Calculated properties

Q: What does HSE06 on r²SCAN geometries give for an O atom (bonded to 4 In; 2.61 Å from the defect) at an O vacancy holding two H (charge 0; as two H on metals; the missing O was bonded to 4 In; nearest metals In at 2.1 Å, In at 2.2 Å, In at 2.3 Å, In at 2.3 Å and In at 3.4 Å) in amorphous In-Ga-Zn oxide (In:Ga:Zn = 10:1:1) (remark: such values missed their lab check; a learned potential made the glass; the sign means little, as η is near 1)?
A: The nuclear quadrupole coupling constant C_Q of ¹⁷O is -2.29 MHz.